{"formula": "monoclinic ordered Mg0.5Zn0.5O", "sg": "C2/m", "case": "(010) surface, thickness t = 7.6 Å", "xc": "PBE", "average distance from each atom to its closest neighbor [Å]": 2.055, "geometric slab thickness excluding atomic radii [Å]": 6.066, "closest atom–atom distance [Å]": 1.982}
{"formula": "Ta", "sg": "Im-3m", "case": "(111) surface, 6.6 Å film", "xc": "PBE", "DOS within ~0.2 eV of E_F [states/eV per atom]": 1.149}
{"formula": "monoclinic W3GeSi5", "sg": "Cm", "case": "V_Si⁰ (site 3 of 5), 27-atom supercell, elemental reference states", "xc": "PBE", "E_form [eV]": 2.4}
{"formula": "NiCO3", "sg": "R-3c", "case": "neutral H interstitial, 40-atom cell, from the pure elements", "xc": "PBEsol", "E_form [eV]": 1.3}
{"formula": "wurtzite GaP", "case": "(10-10) surface, thickness t = 10.1 Å", "xc": "LDA", "electron affinity [eV]": 4.0, "expt.": "GaP (zincblende, F-43m): electron affinity = 3.65 eV (300 K)"}
{"formula": "trigonal ordered PbGe2.5Si2.5", "sg": "P3m1", "case": "V_Ge⁰ (site 5 of 5), 36-atom supercell, elemental reference states", "xc": "r²SCAN", "E_form [eV]": 2.8}
{"formula": "hexagonal calcium gallium phosphide (CaGa2P2)", "sg": "P63/mmc", "case": "H_i⁰, 30-atom supercell, elemental reference states", "xc": "PET-OMat-S (machine-learned potential)", "E_form [eV]": 1.0}
{"formula": "WMoSTe3", "sg": "P3m1", "case": "neutral W vacancy, 24-atom cell, from the pure elements", "xc": "rev-vdW-DF2", "E_form [eV]": 3.0}
{"formula": "IrPtSi2", "sg": "P21/m", "case": "Sb substituting for Si (6-fold site), 1 in 16", "xc": "PBEsol", "substitutional energy [eV]": 1.7}
{"formula": "tetragonal ordered Cd0.5Hg0.5Te", "sg": "P-4m2", "case": "Sb_Te, 1 in every 16 substituted", "xc": "PBEsol", "substitutional energy [eV]": 1.1}
{"formula": "AlBP2", "sg": "P-4m2", "case": "neutral B interstitial, 32-atom cell", "xc": "B3LYP", "calculated max. energy gap near E_F [eV]": 1.115, "calculated E_LUMO − E_HOMO [eV]": 1.115, "net spin magnetization integrated over the cell [Bohr magnetons]": 1, "largest atomic spin magnetic moment [Bohr magnetons]": 0.132}
{"formula": "monoclinic Mg3Al3InSc2O12", "sg": "Cm", "xc": "r²SCAN", "formation enthalpy [eV per atom]": -3.2}